r²SCAN+rVV10 predicts that the band of the Mg-O stretch of OH2 bonded to Mg (one mode per cell) at the reacting site before the step Mg-O-H* + HfCl4 → Mg-O-HfCl3* + HCl (earlier: MgCp2 binds at O-H and loses Cp as CpH, then H2O replaces the grafted group's Cp with OH, releasing CpH) on hydroxylated α-cristobalite SiO2(101) (single silanols, 4.9 OH/nm²) (1.6 nm² cell) (remark: other bonds also changed, which the equation doesn't show; less sure, as it couples to atoms that were held) has a participation of the named motion in the band of 63 %.

DD-PBE0 on HSE06 geometries predicts that a substitutional Zn impurity at the Ga site paired with a substitutional Cd impurity at the Ga site in GaN (charge -1, spin 1/2, about C1 symmetry, nucleus: Ga with 4 N at 1.92 to 1.96 Å, 3.54 Å from the atom with the most spin) has a ⁶⁹Ga quadrupolar coupling constant CQ of -9.14 MHz and a local spin population from Voronoi analysis of -0.002 electrons.

transition-state theory on r²SCAN+rVV10 gives one Kr atom in amorphous Sc2O3 (at one cell's bottleneck, in a ring of 5 Sc and 5 O atoms, centred 1.16 Å from the nearest atom of the undisturbed glass, closest contact Kr to O 2.52 Å) (remark: not checked against measurements; a learned potential made the glass; bonds of the glass change; a lower path may be missing; uncertain by an order of magnitude or more; a real film may be far more permeable) a log10 of that cell's dilute-gas permeability in mol/(m s Pa) at 25 °C of -103.0, a log10 of that cell's dilute-gas permeability in mol/(m s Pa) at 200 °C of -70.3 and a log10 of that cell's dilute-gas permeability in mol/(m s Pa) at 400 °C of -53.8.

r²SCAN+rVV10 predicts that a short-circuited IrAl(110)/HfO2(001)/IrAl(110) capacitor with a ferroelectric Pca2_1 film (8 cation planes thick, CsCl-type IrAl strained to fit the film, abrupt single-domain model, polarization counted from cubic fluorite, polarized from bottom to top, with one O moved from the film's outermost layer into the electrode at the bottom interface, one per 79 Å², neutral cell) (remark: this method missed its lab check) has an energy cost of moving the O atom from the film into the electrode of 3.60 eV.

harmonic transition-state theory on rev-vdW-DF2 predicts that Al(CH3)3* dissociation into Al(CH3)2* and CH3* on the Al/Ru-terminated RuAl(110) surface (remark: this method missed its lab check on barriers; further bonds break past the saddle) has a log10 k_fwd (s⁻¹) at 200 °C of 11.5, a log10 k_fwd (s⁻¹) at 300 °C of 11.6, a log10 k_fwd (s⁻¹) at 400 °C of 11.7, a log10 of the reverse reaction rate per site in s⁻¹ at unit coverages and 300 °C of 7.7 and a log10 of the reactive sticking coefficient at 300 °C of 0.0.

HSE06 on r²SCAN geometries gives an O atom (bonded to 4 In; 3.08 Å from the defect) at interstitial H (charge +1; as a hydroxyl; nearest metals In at 2.5 Å, In at 2.6 Å, In at 2.7 Å, In at 2.8 Å and Zn at 2.9 Å) in amorphous In-Zn oxide (In:Zn = 5:1) (remark: such values missed their lab check; a learned potential made the glass) a C_Q (e²qQ/h) of ¹⁷O of -1.57 MHz.

RPBE//rev-vdW-DF2 predicts that OH/Rh(111) with 1.3 acac nm⁻² preadsorbed (1.57 nm² cell, acac: acetylacetonate) (remark: the same calculation in rev-vdW-DF2 missed its lab check on clean surfaces) has a formation energy relative to H2O(g) and H2(g) of 0.43 eV.

HSE predicts that a substitutional Ti impurity at the Hf site paired with a substitutional C impurity at the O site in baddeleyite-type HfO2 (charge -1, spin 1/2, on the O site with 4 Hf at a mean 2.20 Å, about C1 symmetry, nucleus: O with 3 Hf at 2.04 to 2.15 Å, 2.93 Å from the atom with the most spin) (remark: this charge is never the stable one) has a ¹⁷O isotropic hyperfine coupling constant of -8.48 MHz, an axial component of the ¹⁷O hyperfine tensor, (A∥ − A_iso)/2 of -3.99 MHz, a nuclear quadrupole coupling constant of ¹⁷O of -0.74 MHz, an asymmetry parameter η of 0.54, a local spin population from Voronoi analysis of 0.027 electrons and a l = 0 projected spin population in the atom's PAW sphere of 0.001 electrons.

PBEsol ΔSCF on r²SCAN+rVV10 geometries gives a C atom (bonded to 3 H and Si; C-Si 1.88 Å) of intact adsorbed SiMe2(NMe2)2 on C-type (bixbyite) In2O3(111) without adsorbates (coverage 0.56 per nm²) (remark: not checked against measurements) a C 1s core-electron binding energy shift (ΔCEBE) from C with 3 H and one Si as bonded neighbors in an isolated Me2Si(NMe2)2 molecule of 0.55 eV.

LAK ΔSCF on r²SCAN geometries predicts that an O atom (bonded to 1 Mg at 1.99 Å and 2 Zr at 2.00 to 2.05 Å; bonded to the added Mg; 4.2 Å into the monoclinic ZrO2(010) from the electrode's outer plane) at Mg on Zr's site (3.2 Å into the monoclinic ZrO2(010) from the electrode's outer plane) in a stack of monoclinic ZrO2(010) between TiN(001) electrodes with 5.5 more O per nm² (remark: atoms' shifts narrowly missed their lab check; one small model of the interface; includes a wider rearrangement of the stack) has a change in the same atom's O 1s binding energy on introducing the defect of -0.13 eV.

r²SCAN on HSE06 geometries gives a substitutional Ga impurity at the Al site paired with a substitutional C impurity at the O site in α-Al2O3 (charge +1, spin 1/2, about C1 symmetry) (remark: this charge is never the stable one) a net unpaired spin on all aluminum atoms combined of 0.07 electrons, a net unpaired spin on all carbon atoms combined of 0.66 electrons, a net unpaired spin on all gallium atoms combined of 0.03 electrons and a net unpaired spin on all oxygen atoms combined of 0.25 electrons.

r²SCAN+rVV10 predicts that one adsorbed F atom on an Mg(0001) substrate has a minimum adatom–Mg distance in the ground-state adsorption geometry of 2.02 angstrom, a vertical adatom height in the most favourable adsorption site, referenced to the clean surface's outermost atom of 0.75 angstrom, a size of the adatom's Hirshfeld spin moment at its lowest-energy binding site of 0.00 μ_B and a ΔE(hcp − fcc) of -0.064 eV.

RPBE//rev-vdW-DF2 gives the reaction Ru(CH3)Cp(CO)2* → RuCp(CO)2* + CH3* on Ru(0001) precovered with 6.3 CH3 per nm² (1.59 nm² cell) (remark: the layer rearranges into a higher form than its reference, and a lower one may exist; the search may have missed a lower arrangement of the layer) a TS energy shift, covered minus clean surface, gas-referenced of 2.56 eV.

r²SCAN+rVV10 predicts that the reaction F* + H* → HF(g) (recombinative desorption) at the two atoms of one dimer (Si-F and Ge-H) on 2×1-reconstructed Si(001) with all other surface sites terminated by Cl (2.36 nm² cell) has a saddle-point distance R(F···H) of the bond formed in the reaction of 1.08 angstrom, a saddle-point distance R(Ge···H) of the bond broken in the reaction of 2.05 angstrom, a saddle-point distance R(Si···F) of the bond broken in the reaction of 1.90 angstrom and a lower bound on the magnitude of the unstable-mode frequency at the transition state of 416 cm-1.

harmonic transition-state theory on RPBE//rev-vdW-DF2 predicts that the reaction MoO2* → MoO* + O* on Si-terminated tetragonal MoSi2(112) precovered with 16.9 Si per nm² (1.24 nm² cell) (remark: the surface itself rearranges; the layer rearranges into a lower form than its reference; the layer has a lower arrangement that the search missed; the barrier may be far too high, as the path may not begin at the reactant's lowest pose; the saddle has no imaginary mode on a rigid slab; counts from the reactant's rearranged layer) has a log10 k_fwd (s⁻¹) at 200 °C of 8.6, a log10 k_fwd (s⁻¹) at 300 °C of 9.3, a log10 k_fwd (s⁻¹) at 400 °C of 9.8 and a log10 of the reverse reaction rate per site in s⁻¹ at unit coverages and 300 °C of 6.8.

HSE gives intact Al–O bond near the amorphous Al2O3/amorphous SiO2 interface (0.6 Å into the amorphous Al2O3 from interface 1, total charge 0, reaction: among the atoms of Al-O + HF, a step that breaks Al-O, Al-O, Al-F and O-H and forms Al-F, Al-F, O-H and O-H) (remark: one path at one site in one model; a more direct path may be much lower; not checked against measurements) a saddle-point energy relative to the neutral site and HF at infinite separation of 1.58 eV.

HSE06 + one-dimensional multiphonon theory predicts that a substitutional Sb impurity at the Y site in bixbyite Y2O3 (on the Y site with 6 O neighbours at a mean 2.28 Å, net spin 0 μB at charge 0 and 1 μB at charge -1, in a metastable form at charge -1) (remark: one charge is never the lowest (negative U); the carrier changes its orbital on the way; from an extrapolated curve; other routes probably dominate; such values missed their lab check badly, and real capture can be far faster) has an electron-capture cross section of the 0 charge state at 300 K, direct multiphonon process of 3.9e-19 cm², an electron-capture cross section of the 0 charge state at 150 K, direct multiphonon process of 1.1e-20 cm², an electron-capture cross section of the 0 charge state at 450 K, direct multiphonon process of 1.6e-18 cm², an electron capture coefficient Cn at 300 K by direct multiphonon capture, initial charge state 0 of 6.3e-12 cm³/s and an activation energy of the electron capture cross-section near 300 K, charge state 0 of 0.11 eV.

HISS predicts that S substituting for Si near the interface between Si3N4 and Si(001) (3.3 Å into the Si from interface 1) (remark: one site in one model; shallow levels aren't counted) has a stable charge state q for EF = EV (Si) of 2 e and a q(EF = EC), Si of 0.00 e.

binary-encounter-Bethe (BEB) theory on G0W0 levels//ωB97X-D3(BJ) predicts that gaseous HfCl3Br (name: bromotrichlorohafnium) (remark: not checked against measurements) has a total electron-impact ionization cross section at 100 eV of 17.0 Å², a total electron-impact ionization cross section at 200 eV of 13.1 Å², a total electron-impact ionization cross section at 500 eV of 7.46 Å² and a total electron-impact ionization cross section at 1000 eV of 4.47 Å².

r²SCAN on HSE06 geometries gives a substitutional Co impurity at the La site in A-type La2O3 (charge 0, spin 2, about Cs symmetry, nucleus: Co with 4 O at 1.83 to 1.95 Å, part of the defect and with the most spin) a local spin population from Voronoi analysis of 2.979 electrons.

BEEF-vdW on rescaled rev-vdW-DF2 geometries gives Ag in place of one Si atom 3.4 Å below the Si/Ti-terminated TiSi(210) surface (axes b < c < a) (remark: the same calculation in rev-vdW-DF2 missed its lab check on pure metals) a substitutional formation energy E_form (Ag supplied by solid silver, Si removed to solid silicon) of 2.86 eV and an energy of the impurity at this site relative to the same kind of site 5.0 Å deep (negative means more stable here) of 0.13 eV.

r²SCAN predicts that an O atom (bonded to 2 In and 1 Ga; 2.55 Å from the defect) at an O vacancy holding two H (charge 0; as two H on metals; the missing O was bonded to 2 In and 1 Ga; nearest metals Ga at 1.7 Å, In at 2.2 Å, In at 2.2 Å, In at 3.6 Å and Ga at 3.7 Å) in amorphous In-Ga mixed oxide with a molar In-to-Ga ratio of 1:1 (remark: not checked against measurements; a learned potential made the glass; with the core hole its sign may differ) has an initial-state O 1s core-level binding energy shift relative to the O average in the defect-free film of -0.12 eV and an initial-state oxygen 1s core-electron binding energy minus that of the same atom without the defect of 0.06 eV.

PBE0-D3(BJ)/SMD//B3LYP-D4 predicts that the aqueous reaction HfF3-OSi(OH)3 + HF (Hf–O cleavage, Hf silicate cluster model) (3 further explicit waters, etchant at 1 mol/L, an alternative to the lowest path found, a path on which the metal first binds the new group) (remark: this method missed its lab check; the metal has fewer neighbors than in many solids, so may react far more easily than its film; the metal may hold too few waters; ωB97M-V's barriers on metals are below measured ones; forms with a further bridge, which can be much lower, were left out) has a Gibbs free energy barrier at 25 °C (largest rise from the reactants or any preceding minimum) of 46.4 kJ mol⁻¹.

r²SCAN+rVV10 predicts that the reaction Ge-H* + BCl3 → Ge-Cl* + BHCl2 (ligand's swap with surface hydrogen) on Ge(100) (2×1) surface with two H per dimer, one on each dimer atom (1.28 nm² cell) (remark: not checked against measurements) has an adsorption energy before reaction (negative if bound) of -0.29 eV, an overall reaction energy, from separated reactants to separated products of -0.07 eV, an E_rxn with the gaseous product still adsorbed, relative to the separated reactants of -0.36 eV and a desorption energy of the gas-phase product of 0.29 eV.

optB88-vdW//rev-vdW-DF2 predicts that adsorbed CHCHC on the Al/Cu-terminated (001) facet of the η2 phase of CuAl (lattice parameters a > c > b) (remark: the same calculation in rev-vdW-DF2 missed its lab check) has a formation energy relative to CH4(g) and H2(g) of 4.32 eV.

B3LYP-D4/C-PCM with no outer waters gives aqueous [TeF3(OH)2]⁻ (distorted square pyramidal, singlet) an O-H bond distance (most positive H) of 0.975 angstrom, a zero point energy EZP of 80.6 kJ mol⁻¹ and a tellurium coordination number (CN) of 5.

LAK on r²SCAN geometries predicts that a Zn atom (neighbours O at 1.91, 1.95, 1.98 and 2.02 Å; nearest metal Zn at 2.66 Å; 3.19 Å from the defect) at an O vacancy (charge +2; the missing O was bonded to 2 In and 2 Zn; nearest metals In at 2.2 Å, Zn at 2.2 Å, In at 2.4 Å, Zn at 2.5 Å and Zn at 3.2 Å) in amorphous In-Zn mixed oxide with a molar In-to-Zn ratio of 1:5 (remark: such values missed their lab check; a learned potential made the glass; the structure isn't a minimum in HSE06) has a ⁶⁷Zn quadrupole coupling C_Q (eQV_zz/h) of 23.1 MHz and an electric field gradient asymmetry parameter of 0.56.

rev-vdW-DF2 gives the reaction SiH3N(CH3)2* → N(CH3)2* + SiH3* on Ni/Si-terminated NiSi(111) precovered with 1.9 dmap per nm² (1.54 nm² cell, dmap: 1-dimethylamino-2-propoxide) (remark: the layer has a lower arrangement that the search missed) a N–Si distance in the transition state, breaking bond of 1.98 angstrom, a magnitude of the imaginary vibrational wavenumber at the saddle point, slab kept rigid of 554 cm-1, a net Bader charge on the adsorbate in the activated complex of -0.40 e and a ZPVE correction to the forward barrier height of -0.04 eV.

LAK on r²SCAN geometries gives an H atom (neighbours Ga at 1.79 Å (which has 5 O), In at 1.97 Å (5 O); nearest O at 2.45 and 2.56 Å) at an O vacancy with one H 3.7 Å away (charge 0; as H on metal; the missing O was bonded to 2 In and 1 Ga; the metals nearest to the vacant site are In at 2.0 Å, Zn at 2.2 Å, Zn at 2.6 Å, Zn at 2.7 Å and Ga at 2.9 Å) in amorphous InGaZnO4 quenched at 270 K/ps (remark: not checked against measurements; a learned potential made the glass; it may ionize in a larger cell) a one-third of the trace of the ¹H hyperfine tensor of 26.8 MHz, a principal value of A(¹H) with the smallest magnitude of 25.0 MHz, a principal ¹H hyperfine coupling constant of intermediate magnitude of 26.1 MHz and a ¹H HFCC (largest-magnitude principal component) of 29.3 MHz.

ωB97M-V/SMD//B3LYP-D4 gives the third intermediate in the aqueous cleavage of the Si-O bond of SiF3-OSi(OH)3 (a cluster model of SiO2) by water (6 further explicit waters, in pure water, associative path; at this point: adduct) a Wiberg bond index of the Si–O bond to the leaving group of 0.38, a partial charge on the central Si from IAO population analysis of 2.02 e and an intrinsic atomic orbital (IAO) charge of the departing oxygen of -0.87 e.

HSE06+D3(BJ) gives an O vacancy with added 2 H near the interface of amorphous Al2O3 on SnO(001) (2.7 Å into the SnO from interface 1) (remark: one site in one model; the passivant doesn't stay bonded at the defect) a total spin magnetization in charge state +2 of 0.00 μ_B.

HISS gives interstitial Fe paired with a substitutional C dopant in Si (net spin 3 μB at charge +1 and 2 μB at charge 0, in a metastable form at charge +1) (remark: the pair isn't bound at some charges; such barriers missed their lab check, and real ones can be far lower) a classical electron capture barrier at charge +1 from the configuration coordinate diagram of 0.07 eV, a Marcus-theory energy barrier to electron capture, initial charge +1 of 0.06 eV and a Marcus barrier for hole capture in charge state 0 of 1.86 eV.